Computed values

Formula; Symmetry; Case; Theory; Remark; Result
Rb2Cu2TiS4; P42/mcm; +1% biaxial strain in the (001) plane, other dimensions held; r²SCAN; -; "mean nearest-neighbor separation 2.567 angstrom; shortest center-to-vertex distance in the Ti coordination polyhedron 2.278 angstrom; longest Ti–neighbour distance in the first coordination sphere 2.278 angstrom"
Mn2Hg2SeTe3; Cm; on the lattice of Zn2Hg2SeTe3; r²SCAN; -; "mean nearest-neighbor separation 2.647 angstrom; mean Mn-site bond distance (CN = 4) 2.667 angstrom"
Zn2Fe3Ge; R-3m; lattice parameters set to Mg2Fe3Ge values; GGA-PBEsol; -; "mean nearest-neighbor separation 2.560 angstrom; mean Zn-site bond distance (CN = 16) 2.904 angstrom"
Ir4Pt6Ni2CuAu3; P1; lattice parameters set to Co4Pt6Ni2CuAu3 values; GGA-PBEsol; -; "mean nearest-neighbor separation 2.593 angstrom; mean Ir-site bond distance (CN = 12) 2.646 angstrom"
Mn2IrAl2B2; Cmmm; lattice parameters set to Mn2CoAl2B2 values; GGA-PBEsol; -; "mean nearest-neighbor separation 2.080 angstrom; mean Ir-site bond distance (CN = 8) 2.505 angstrom"
Pd2Co3Pt2Ni; I-4m2; lattice parameters set to Fe2Co3Pt2Ni values; GGA-PBEsol; -; "mean nearest-neighbor separation 2.547 angstrom; mean Pd-site bond distance (CN = 12) 2.565 angstrom"
Y3TiN; Pm-3m; -; GGA-PBEsol; doubtful; "mean nearest-neighbor separation 2.587 angstrom; mean Ti-site bond distance (CN = 12) 3.378 angstrom"
BaFe4O7; P63/m; +2.25% uniaxial strain along [1-100], other dimensions held; HSE; not the ground state; "mean nearest-neighbor separation 1.988 angstrom; shortest center-to-vertex distance in the Fe coordination polyhedron 1.875 angstrom; longest Fe–neighbour distance in the first coordination sphere 2.099 angstrom"